At the hybrid DFT (HSE06) level, BeP2 (P4_12_12, no. 92) shows a formation energy per atom of -0.39 eV per atom.
At the Boltzmann equation in r²SCAN+U level, Cu2O4S (Fddd, no. 70) (temperature: 300) shows an average phonon linewidth-to-frequency ratio at room temperature from the Boltzmann transport equation with r2SCAN+U of 18.34 %.
At the Boltzmann equation in the hybrid HSE06 level, CuPdO2 (Pmmm) (temperature: 300) shows an average fractional linewidth Γ/ω at room temperature from the HSE06 phonon BTE of 0.58 % and a coherence fraction κ_C/κ_L at room temperature (HSE06, BTE) of 0.13 %.
According to DFT (r2SCAN), MoN2Ta (P-6m2, no. 187) has a formation energy per atom of -0.82 eV per atom.
According to DFT (r2SCAN), the Al6O16Sr4W (101) surface (I-4, no. 82) (remark: may be polar) has a specific surface energy of 1.30 J/m^2.
According to hybrid DFT (HSE06), Cu2SiTe3 (P42/mnm) has a theoretical min. direct gap of 1.51 eV, a ρ of 5.38 g/cm3 and an energy relative to the most stable decomposition products of 39 meV/atom. Experimentally, Cu2SiTe3 (phase not stated) has a density of 5.47 g/cm³.
According to r²SCAN's bands fitted to HSE06's (with spin-orbit coupling), BeCu2GeS4 (I-42m, no. 121) has an E_g of the adopted band structure in HSE06 with spin-orbit interaction of 1.53 eV.
According to DFT (r2SCAN), Al2Mo3O8 (P63mc) has a modulus of elasticity in shear of 94 GPa and a Young's modulus of 247 GPa.
At the r²SCAN+D4 level, the Se5Ti (101) surface (P2_1/m, no. 11) shows a specific surface energy of 0.19 J/m^2.
According to DFT (r2SCAN), ordered MgHg0.5Cd0.5ZnAs2 (I4_1cd, no. 110) has a bulk elastic modulus of 52 GPa.
At the DFT (r2SCAN) level, the (11-1) surface of ZnAs2 (C2/c) shows a specific surface energy of 0.50 J/m^2.
According to DFT (r2SCAN), O3RhSc (R3c, no. 161) (temperature: 300, grain: 2) has a κ_ph ∥ c (300 K, BTE, r2SCAN) of 29.59 W/(m·K).